Relaxed structures from a DFT study of CoH(PF3)4 adsorbed on Si-terminated CoSi2(111) precovered with 5.4 Cl per nm²

They can include metastable forms and reference structures, such as a clean host or a free molecule. Learned potentials proposed many of the starting structures, and made any amorphous part.

A slab (Cl8Co49F12HP4Si96), relaxed in rev-vdW-DF2 with the first 72 atoms held:
170
Lattice="13.1029 0 0 -6.5515 11.3475 0 0 0 32.5" pbc="T T F"
Si 4.368 0 6
Si 10.919 0 6
Si 1.092 1.891 6
Si 7.643 1.891 6
Si -2.184 3.783 6
Si 4.368 3.783 6
Si 1.092 5.674 6
Si 7.643 5.674 6
Si -2.184 7.565 6
Si 4.368 7.565 6
Si -5.46 9.456 6
Si 1.092 9.456 6
Co 2.184 0 6.772
Co 8.735 0 6.772
Co -1.092 1.891 6.772
Co 5.46 1.891 6.772
Co 2.184 3.783 6.772
Co 8.735 3.783 6.772
Co -1.092 5.674 6.772
Co 5.459 5.674 6.772
Co -4.368 7.565 6.772
Co 2.184 7.565 6.772
Co -1.092 9.456 6.772
Co 5.459 9.456 6.772
Si 0 0 7.544
Si 6.551 0 7.544
Si 3.276 1.891 7.544
Si 9.827 1.891 7.544
Si 0 3.783 7.544
Si 6.551 3.783 7.544
Si -3.276 5.674 7.544
Si 3.276 5.674 7.544
Si 0 7.565 7.544
Si 6.551 7.565 7.544
Si -3.276 9.456 7.544
Si 3.276 9.456 7.544
Si 2.184 0 9.088
Si 8.735 0 9.088
Si -1.092 1.891 9.088
Si 5.46 1.891 9.088
Si 2.184 3.783 9.088
Si 8.735 3.783 9.088
Si -1.092 5.674 9.088
Si 5.459 5.674 9.088
Si -4.368 7.565 9.088
Si 2.184 7.565 9.088
Si -1.092 9.456 9.088
Si 5.459 9.456 9.088
Co 0 0 9.861
Co 6.551 0 9.861
Co 3.276 1.891 9.861
Co 9.827 1.891 9.861
Co 0 3.783 9.861
Co 6.551 3.783 9.861
Co -3.276 5.674 9.861
Co 3.276 5.674 9.861
Co 0 7.565 9.861
Co 6.551 7.565 9.861
Co -3.276 9.456 9.861
Co 3.276 9.456 9.861
Si 4.368 0 10.633
Si 10.919 0 10.633
Si 1.092 1.891 10.633
Si 7.643 1.891 10.633
Si -2.184 3.783 10.633
Si 4.368 3.783 10.633
Si 1.092 5.674 10.633
Si 7.643 5.674 10.633
Si -2.184 7.565 10.633
Si 4.368 7.565 10.633
Si -5.46 9.456 10.633
Si 1.092 9.456 10.633
Si 3.267 1.875 12.172
Si 9.847 1.897 12.186
Si 0.005 3.811 12.175
Si 6.549 3.77 12.162
Si -3.258 5.672 12.168
Si 3.257 5.691 12.178
Si 0.005 7.547 12.176
Si 6.533 7.579 12.173
Si -3.293 9.438 12.174
Si 3.28 9.448 12.178
Si 0.003 11.324 12.181
Si 6.543 11.334 12.17
Co 1.082 1.89 12.934
Co 7.644 1.882 12.922
Co 4.362 3.771 12.904
Co 7.644 5.665 12.88
Co -2.165 3.808 12.98
Co 1.087 5.693 13.031
Co -2.17 7.543 12.978
Co 4.356 7.577 12.975
Co 1.105 9.424 12.973
Co 7.616 9.457 13.002
Co -2.189 11.333 12.95
Co 4.377 11.33 12.98
Si -1.085 1.894 13.646
Si 2.185 3.777 13.633
Si 5.452 5.672 13.627
Si 8.728 7.55 13.622
Si -1.092 9.443 13.637
Si 2.184 11.338 13.639
Si 2.171 0.001 13.654
Si 5.456 1.878 13.675
Si 8.739 3.784 13.657
Si -1.074 5.684 13.813
Si 2.192 7.572 13.804
Si 5.437 9.454 13.799
Si 7.613 5.633 15.14
Si 7.597 1.948 15.217
Si 4.406 3.741 15.184
Si 4.319 0.015 15.267
Si 1.069 1.92 15.257
Si -2.199 3.857 15.292
Si -2.195 7.55 15.31
Si 4.386 7.541 15.271
Si 1.114 9.445 15.302
Si 7.574 9.448 15.338
Si 4.361 11.332 15.319
Si 1.088 5.706 15.368
Co 2.126 0.005 15.915
Co 8.686 0.069 15.893
Co 11.977 1.942 15.903
Co 2.222 3.79 15.887
Co 5.473 5.632 15.902
Co 8.698 7.541 15.875
Co -1.121 9.477 15.882
Co 5.44 1.891 15.998
Co 8.707 3.808 15.957
Co -1.07 5.707 16.179
Co 2.244 7.616 16.158
Co 5.386 9.435 16.163
Si 6.533 0.019 16.567
Si 3.255 1.903 16.595
Si 9.801 1.931 16.561
Si 3.361 5.588 16.608
Si 9.692 5.695 16.636
Si 6.589 7.436 16.624
Si -3.319 9.438 16.648
Si -0.043 0.085 16.714
Si 0.069 3.756 16.727
Si 6.543 3.785 16.673
Si 0.003 7.675 16.747
Si 3.176 9.637 16.817
Cl -2.179 5.646 18.383
Cl 2.755 6.671 18.354
Cl 5.915 8.499 18.356
Cl -3.353 9.668 18.729
Cl 0.044 0.327 18.786
Cl 0.443 3.711 18.794
Cl -0.136 8.211 18.772
Cl 2.992 10.077 18.865
H 7.536 3.145 19.543
F 10.126 2.164 19.634
F 7.803 5.951 19.593
F 6.618 0.413 19.791
F 4.833 1.979 19.821
F 5.527 5.331 19.847
P 6.137 1.649 20.648
P 6.906 5.104 20.584
P 9.493 2.718 20.967
Co 7.47 3.176 21.041
F 10.554 3.852 21.254
F 6.731 6.203 21.706
F 5.451 0.845 21.822
F 10.082 1.634 21.954
P 7.269 3.266 23.104
F 5.872 3.651 23.712
F 8.159 4.279 23.912
F 7.547 1.978 23.957

A slab (Cl8Co49F12HP4Si96), relaxed in rev-vdW-DF2 with the first 72 atoms held:
170
Lattice="13.1029 0 0 -6.5515 11.3475 0 0 0 32.5" pbc="T T F"
Si 4.368 0 6
Si 10.919 0 6
Si 1.092 1.891 6
Si 7.643 1.891 6
Si -2.184 3.783 6
Si 4.368 3.783 6
Si 1.092 5.674 6
Si 7.643 5.674 6
Si -2.184 7.565 6
Si 4.368 7.565 6
Si -5.46 9.456 6
Si 1.092 9.456 6
Co 2.184 0 6.772
Co 8.735 0 6.772
Co -1.092 1.891 6.772
Co 5.46 1.891 6.772
Co 2.184 3.783 6.772
Co 8.735 3.783 6.772
Co -1.092 5.674 6.772
Co 5.459 5.674 6.772
Co -4.368 7.565 6.772
Co 2.184 7.565 6.772
Co -1.092 9.456 6.772
Co 5.459 9.456 6.772
Si 0 0 7.544
Si 6.551 0 7.544
Si 3.276 1.891 7.544
Si 9.827 1.891 7.544
Si 0 3.783 7.544
Si 6.551 3.783 7.544
Si -3.276 5.674 7.544
Si 3.276 5.674 7.544
Si 0 7.565 7.544
Si 6.551 7.565 7.544
Si -3.276 9.456 7.544
Si 3.276 9.456 7.544
Si 2.184 0 9.088
Si 8.735 0 9.088
Si -1.092 1.891 9.088
Si 5.46 1.891 9.088
Si 2.184 3.783 9.088
Si 8.735 3.783 9.088
Si -1.092 5.674 9.088
Si 5.459 5.674 9.088
Si -4.368 7.565 9.088
Si 2.184 7.565 9.088
Si -1.092 9.456 9.088
Si 5.459 9.456 9.088
Co 0 0 9.861
Co 6.551 0 9.861
Co 3.276 1.891 9.861
Co 9.827 1.891 9.861
Co 0 3.783 9.861
Co 6.551 3.783 9.861
Co -3.276 5.674 9.861
Co 3.276 5.674 9.861
Co 0 7.565 9.861
Co 6.551 7.565 9.861
Co -3.276 9.456 9.861
Co 3.276 9.456 9.861
Si 4.368 0 10.633
Si 10.919 0 10.633
Si 1.092 1.891 10.633
Si 7.643 1.891 10.633
Si -2.184 3.783 10.633
Si 4.368 3.783 10.633
Si 1.092 5.674 10.633
Si 7.643 5.674 10.633
Si -2.184 7.565 10.633
Si 4.368 7.565 10.633
Si -5.46 9.456 10.633
Si 1.092 9.456 10.633
Si 0.019 0.007 12.173
Si 3.273 1.876 12.178
Si 9.845 1.894 12.174
Si 0.021 3.781 12.178
Si 6.535 3.778 12.163
Si -3.255 5.672 12.18
Si 3.267 5.692 12.175
Si 0.003 7.56 12.175
Si 6.547 7.58 12.179
Si -3.274 9.451 12.181
Si 3.264 9.47 12.177
Si -0.013 11.335 12.173
Co 10.943 0.007 12.948
Co 7.647 1.891 12.894
Co 4.347 3.791 12.922
Co 7.643 5.665 12.898
Co 1.107 1.885 12.991
Co -2.162 3.78 12.962
Co 1.098 5.682 12.984
Co -2.166 7.569 12.973
Co 4.359 7.593 12.956
Co 1.076 9.45 12.967
Co -5.458 9.471 12.974
Co -2.189 11.334 12.966
Si 8.735 7.554 13.645
Si 8.737 0.013 13.657
Si -1.072 1.896 13.734
Si 5.457 1.892 13.657
Si 2.191 3.788 13.732
Si 8.741 3.783 13.673
Si -1.086 5.672 13.73
Si 5.455 5.686 13.657
Si 2.18 7.582 13.743
Si 5.466 9.47 13.733
Si -1.104 9.455 13.766
Si -4.35 11.333 13.767
Si 10.928 0.029 15.227
Si 7.648 1.927 15.165
Si 4.396 3.807 15.2
Si 7.609 5.615 15.178
Si 4.37 7.606 15.239
Si 1.076 9.508 15.248
Si 4.398 0.006 15.264
Si 1.147 1.895 15.272
Si 10.905 3.755 15.253
Si 1.124 5.705 15.266
Si -2.196 7.575 15.28
Si -5.447 9.435 15.281
Co 8.735 0.027 15.945
Co 5.489 1.924 15.946
Co 8.706 7.502 15.91
Co 8.726 3.767 15.999
Co -1.112 5.634 16.046
Co 5.448 5.679 15.957
Co 12.012 1.842 16.074
Co 2.192 3.767 16.067
Co 2.163 7.571 16.088
Co 5.429 9.43 16.071
Co -1.116 9.468 16.128
Co -4.338 11.3 16.115
Si 0 3.771 16.537
Si 3.376 1.911 16.603
Si 9.748 1.875 16.636
Si 9.743 5.644 16.594
Si 3.338 5.693 16.602
Si 6.571 7.477 16.597
Si -0.027 7.561 16.578
Si 3.24 9.541 16.599
Si -6.534 11.317 16.567
Si 6.614 0.126 16.667
Si 6.55 3.798 16.679
Si -3.351 9.305 16.779
Cl 2.647 0.856 18.34
Cl 2.63 4.579 18.333
Cl -0.587 10.255 18.343
Cl -0.595 2.764 18.35
Cl -0.592 6.54 18.387
Cl 2.676 8.375 18.35
Cl 5.934 10.307 18.37
Cl -3.576 8.928 18.846
H 7.096 4.468 19.646
F 6.925 1.598 19.898
F 9.797 5.556 19.89
F 6.777 7.33 19.918
F 4.804 2.661 19.992
F 9.777 3.187 20.063
F 4.701 6.212 20.144
P 6.168 2.665 20.782
P 9.157 4.437 20.801
P 6.117 6.233 20.839
Co 7.123 4.457 21.148
F 5.739 1.705 21.962
F 10.191 4.514 21.995
F 5.741 7.17 22.057
P 7.119 4.432 23.221
F 7.809 3.234 23.968
F 5.743 4.415 23.981
F 7.8 5.614 24

A slab (Cl8Co49F12HP4Si96), relaxed in rev-vdW-DF2 with the first 72 atoms held:
170
Lattice="13.1029 0 0 -6.5515 11.3475 0 0 0 32.5" pbc="T T F"
Si 4.368 0 6
Si 10.919 0 6
Si 1.092 1.891 6
Si 7.643 1.891 6
Si -2.184 3.783 6
Si 4.368 3.783 6
Si 1.092 5.674 6
Si 7.643 5.674 6
Si -2.184 7.565 6
Si 4.368 7.565 6
Si -5.46 9.456 6
Si 1.092 9.456 6
Co 2.184 0 6.772
Co 8.735 0 6.772
Co -1.092 1.891 6.772
Co 5.46 1.891 6.772
Co 2.184 3.783 6.772
Co 8.735 3.783 6.772
Co -1.092 5.674 6.772
Co 5.459 5.674 6.772
Co -4.368 7.565 6.772
Co 2.184 7.565 6.772
Co -1.092 9.456 6.772
Co 5.459 9.456 6.772
Si 0 0 7.544
Si 6.551 0 7.544
Si 3.276 1.891 7.544
Si 9.827 1.891 7.544
Si 0 3.783 7.544
Si 6.551 3.783 7.544
Si -3.276 5.674 7.544
Si 3.276 5.674 7.544
Si 0 7.565 7.544
Si 6.551 7.565 7.544
Si -3.276 9.456 7.544
Si 3.276 9.456 7.544
Si 2.184 0 9.088
Si 8.735 0 9.088
Si -1.092 1.891 9.088
Si 5.46 1.891 9.088
Si 2.184 3.783 9.088
Si 8.735 3.783 9.088
Si -1.092 5.674 9.088
Si 5.459 5.674 9.088
Si -4.368 7.565 9.088
Si 2.184 7.565 9.088
Si -1.092 9.456 9.088
Si 5.459 9.456 9.088
Co 0 0 9.861
Co 6.551 0 9.861
Co 3.276 1.891 9.861
Co 9.827 1.891 9.861
Co 0 3.783 9.861
Co 6.551 3.783 9.861
Co -3.276 5.674 9.861
Co 3.276 5.674 9.861
Co 0 7.565 9.861
Co 6.551 7.565 9.861
Co -3.276 9.456 9.861
Co 3.276 9.456 9.861
Si 4.368 0 10.633
Si 10.919 0 10.633
Si 1.092 1.891 10.633
Si 7.643 1.891 10.633
Si -2.184 3.783 10.633
Si 4.368 3.783 10.633
Si 1.092 5.674 10.633
Si 7.643 5.674 10.633
Si -2.184 7.565 10.633
Si 4.368 7.565 10.633
Si -5.46 9.456 10.633
Si 1.092 9.456 10.633
Si 3.267 1.869 12.181
Si 9.85 1.899 12.179
Si -0.005 3.804 12.175
Si 6.552 3.782 12.16
Si -3.248 5.673 12.178
Si 3.267 5.698 12.181
Si -0.003 7.56 12.178
Si 6.532 7.568 12.172
Si -3.277 9.433 12.185
Si 3.275 9.461 12.186
Si -0.009 11.321 12.184
Si 6.538 11.341 12.179
Co 1.061 1.893 12.929
Co 7.639 1.891 12.894
Co 4.369 3.78 12.903
Co 7.647 5.67 12.882
Co 7.614 9.448 12.946
Co 10.936 0.005 12.986
Co -2.163 3.788 12.983
Co 1.081 5.696 12.986
Co -2.157 7.548 12.996
Co 4.363 7.585 12.982
Co 1.08 9.432 12.975
Co -2.186 11.322 12.972
Si 8.733 0.002 13.629
Si 2.183 3.781 13.611
Si 8.731 7.555 13.641
Si 5.455 1.877 13.675
Si 8.744 3.78 13.658
Si 5.461 5.681 13.665
Si -4.39 11.334 13.65
Si -1.09 1.905 13.777
Si -1.075 5.662 13.81
Si 2.193 7.577 13.776
Si -1.1 9.441 13.775
Si 5.442 9.464 13.791
Si 7.633 5.627 15.147
Si 1.083 1.926 15.236
Si 7.58 1.943 15.169
Si 4.464 3.763 15.181
Si 10.898 0.019 15.301
Si 10.91 3.795 15.286
Si 1.143 5.632 15.293
Si -2.176 7.523 15.314
Si 4.408 7.559 15.29
Si 7.62 9.415 15.258
Si 1.101 9.45 15.289
Si -2.189 11.308 15.298
Co 8.681 0.056 15.88
Co 2.292 3.759 15.86
Co 8.72 3.781 15.95
Co 8.736 7.531 15.902
Co -4.395 11.339 15.915
Co 5.448 1.89 15.994
Co 5.503 5.665 15.963
Co -1.066 1.944 16.131
Co 2.236 7.583 16.108
Co -1.12 9.45 16.111
Co -1.022 5.617 16.183
Co 5.414 9.484 16.156
Si 0.06 0.029 16.575
Si 6.567 0.073 16.622
Si 3.273 1.868 16.6
Si 9.703 1.9 16.641
Si 3.374 5.571 16.63
Si 0.051 7.548 16.608
Si 6.564 3.778 16.705
Si 9.705 5.663 16.667
Si 6.641 7.462 16.683
Si 0.232 3.757 16.814
Si -3.374 9.45 16.756
Si 3.182 9.614 16.795
Cl 11.062 1.812 18.324
Cl 2.634 6.673 18.335
Cl -2.06 5.604 18.364
Cl -0.441 8.622 18.396
Cl 5.97 8.67 18.353
Cl -3.59 9.633 18.843
Cl 0.601 3.684 18.888
Cl 2.961 9.925 18.867
F 3.718 3.486 19.514
F 8.133 1.435 19.735
H 6.487 3.662 19.675
F 4.605 1.311 19.859
F 7.577 6.189 19.925
F 5.271 6.437 20.459
P 4.584 2.713 20.585
F 9.421 3.259 20.558
P 8.089 2.487 20.911
P 6.526 5.623 20.961
Co 6.36 3.577 21.168
F 3.432 2.4 21.62
F 8.673 1.567 22.054
F 6.904 6.547 22.185
P 6.158 3.447 23.227
F 5.919 2.038 23.88
F 4.99 4.229 23.929
F 7.342 3.929 24.141

A slab (Cl8Co49F12HP4Si96), relaxed in rev-vdW-DF2 with the first 72 atoms held:
170
Lattice="13.1029 0 0 -6.5515 11.3475 0 0 0 32.5" pbc="T T F"
Si 4.368 0 6
Si 10.919 0 6
Si 1.092 1.891 6
Si 7.643 1.891 6
Si -2.184 3.783 6
Si 4.368 3.783 6
Si 1.092 5.674 6
Si 7.643 5.674 6
Si -2.184 7.565 6
Si 4.368 7.565 6
Si -5.46 9.456 6
Si 1.092 9.456 6
Co 2.184 0 6.772
Co 8.735 0 6.772
Co -1.092 1.891 6.772
Co 5.46 1.891 6.772
Co 2.184 3.783 6.772
Co 8.735 3.783 6.772
Co -1.092 5.674 6.772
Co 5.459 5.674 6.772
Co -4.368 7.565 6.772
Co 2.184 7.565 6.772
Co -1.092 9.456 6.772
Co 5.459 9.456 6.772
Si 0 0 7.544
Si 6.551 0 7.544
Si 3.276 1.891 7.544
Si 9.827 1.891 7.544
Si 0 3.783 7.544
Si 6.551 3.783 7.544
Si -3.276 5.674 7.544
Si 3.276 5.674 7.544
Si 0 7.565 7.544
Si 6.551 7.565 7.544
Si -3.276 9.456 7.544
Si 3.276 9.456 7.544
Si 2.184 0 9.088
Si 8.735 0 9.088
Si -1.092 1.891 9.088
Si 5.46 1.891 9.088
Si 2.184 3.783 9.088
Si 8.735 3.783 9.088
Si -1.092 5.674 9.088
Si 5.459 5.674 9.088
Si -4.368 7.565 9.088
Si 2.184 7.565 9.088
Si -1.092 9.456 9.088
Si 5.459 9.456 9.088
Co 0 0 9.861
Co 6.551 0 9.861
Co 3.276 1.891 9.861
Co 9.827 1.891 9.861
Co 0 3.783 9.861
Co 6.551 3.783 9.861
Co -3.276 5.674 9.861
Co 3.276 5.674 9.861
Co 0 7.565 9.861
Co 6.551 7.565 9.861
Co -3.276 9.456 9.861
Co 3.276 9.456 9.861
Si 4.368 0 10.633
Si 10.919 0 10.633
Si 1.092 1.891 10.633
Si 7.643 1.891 10.633
Si -2.184 3.783 10.633
Si 4.368 3.783 10.633
Si 1.092 5.674 10.633
Si 7.643 5.674 10.633
Si -2.184 7.565 10.633
Si 4.368 7.565 10.633
Si -5.46 9.456 10.633
Si 1.092 9.456 10.633
Si 3.309 1.881 12.177
Si 9.805 1.893 12.165
Si 0.012 3.784 12.175
Si 6.553 3.809 12.176
Si 3.295 5.675 12.173
Si 9.808 5.703 12.177
Si -0.005 7.577 12.175
Si 6.542 7.582 12.181
Si 3.26 9.434 12.177
Si -3.255 9.475 12.175
Si -6.536 11.335 12.17
Si -0.008 11.33 12.181
Co 10.918 0 12.88
Co 1.108 1.875 12.94
Co 7.617 1.902 12.924
Co 10.908 3.788 12.908
Co 1.112 5.699 12.95
Co 4.401 3.79 12.979
Co 7.62 5.707 12.973
Co -2.185 7.594 12.978
Co 4.357 7.554 12.979
Co 1.084 9.437 12.979
Co -5.429 9.464 12.952
Co -2.165 11.341 13.02
Si 2.202 3.787 13.605
Si -1.089 5.679 13.613
Si 5.458 9.459 13.649
Si 2.178 11.345 13.642
Si 12.005 1.885 13.656
Si 8.717 3.804 13.674
Si -4.367 7.58 13.746
Si 2.207 0.006 13.751
Si 5.469 1.893 13.761
Si 5.445 5.688 13.79
Si 2.181 7.561 13.787
Si -1.078 9.448 13.8
Si 10.919 0.032 15.146
Si 1.018 1.832 15.224
Si 7.665 1.91 15.205
Si 10.887 3.699 15.182
Si -5.444 9.492 15.235
Si 4.362 3.794 15.281
Si 1.09 5.687 15.278
Si 7.621 5.696 15.268
Si -2.156 7.517 15.275
Si 4.335 7.578 15.281
Si 1.119 9.437 15.278
Si -2.158 11.339 15.317
Co 2.128 3.729 15.847
Co 8.763 0.016 15.92
Co -1.125 5.583 15.864
Co 5.463 9.483 15.924
Co 11.967 1.869 15.984
Co 8.721 3.792 15.984
Co 2.163 0.029 16.112
Co 5.502 1.879 16.11
Co 8.716 7.577 16.081
Co 5.389 5.665 16.162
Co 2.167 7.54 16.155
Co -1.065 9.385 16.166
Si 6.678 0.03 16.627
Si 12.998 0.008 16.647
Si 3.21 1.952 16.589
Si -0.025 3.747 16.563
Si 6.611 3.786 16.613
Si 9.873 5.584 16.62
Si 6.519 7.669 16.607
Si -3.266 9.432 16.586
Si 3.339 9.571 16.64
Si 9.807 1.885 16.676
Si 3.154 5.513 16.792
Si -0.08 7.374 16.794
Cl -3.815 6.82 18.319
Cl 2.672 8.406 18.321
Cl 4.478 2.016 18.351
Cl 5.903 6.598 18.373
Cl -0.494 10.265 18.364
Cl -4.002 10.401 18.376
Cl 2.933 5.15 18.859
Cl -0.293 7.006 18.86
H 11.144 1.486 19.604
F 0.913 1.726 19.61
F -0.15 3.846 19.732
F 9.547 3.932 19.834
F 5.364 10.135 19.855
F 8.318 1.906 19.959
P -0.089 2.502 20.556
P 9.486 2.636 20.733
F 3.188 10.202 20.812
P 4.594 10.891 21.008
Co 11.236 1.606 21.097
F 0.961 2.961 21.644
F 8.622 3.232 21.914
F 5.093 10.008 22.22
P 11.345 1.846 23.155
F -1.701 3.301 23.747
F -0.541 1.23 23.932
F 10.184 1.279 24.05
